DFT results

BaYAuTe₃ (Cmcm, No. 63) by r²SCAN+rVV10 => magnetization M 0.0 μ_B/atom